According to DFT (PBEsol), AgPt₂CoAl₄ in Cmmm, #65 has a density of states within about 0.2 eV of the Fermi level of 0.365 states/eV per atom, a shear modulus (Hill average) of 47.68 GPa, a Young's modulus (Hill average) of 131.0 GPa, a Poisson's ratio (Hill average) of 0.374, a longitudinal speed of sound in a polycrystal of 4.890 km/s and a transverse speed of sound in a polycrystal of 2.194 km/s.